r2SCAN+D4 run on HfMoO4(TeO3) (P-3, no. 147) finished: volumetric mass density = 5.12 g/cc, energy above the lowest-energy combination of other phases = 53 meV per atom